Computed values

MgNi₂Ga in P6₃/mmc, no. 194 / DFT-PBEsol / DOS near EF (about ±0.2 eV): 0.545 states/eV per atom / GH: 51.92 GPa / VRH Young's modulus: 133.5 GPa / C11: 218.0 GPa / C12: 100.8 GPa / C13: 55.39 GPa
GdCuMnGe₂ in I-4m2, no. 119 / DFT-HSE06 / C13: 60.18 GPa / C33: 154.9 GPa / C44: 59.50 GPa / largest local magnetic moment (spin contribution): 7.150 μB / Hill-averaged Poisson ratio: 0.241 / aggregate compressional wave velocity VP: 4.622 km/s
Sr₃Ga₃Ge₂SbO₁₄ in P321, no. 150 / DFT-r2SCAN (remark: doubtful) / hole effective mass mh* harmonically averaged over directions: 5.104 m_0
Cd₃Zn₃Se₂Te₄ in Cm, no. 8 / DFT-PBEsol (remark: doubtful: the gap is so narrow that the bands may be inverted) / hole effective mass mh* harmonically averaged over directions: 0.148 m_0